r2SCAN+rVV10 gives a 2D sheet of BiSbTe₃ (R3m) (3-layer stack) (remark: doubtful) an electron affinity of 4.46 eV.
DFT-r2SCAN predicts that a (10-10)-oriented surface of wurtzite aluminium phosphide (thickness t = 6.7 Å) has an electron affinity of 3.85 eV.
DFT (LDA) predicts that the (110) surface of zinc-blende SnC (F-43m) (8.9 Å film, hydrogen-capped) has an electron affinity of 2.92 eV.
rev-vdW-DF2 predicts that a film with its surfaces parallel to the (0001) planes of MgTiO₃ (magnesium metatitanate) (approximately 9 Å thick) has an electron affinity of 2.49 eV.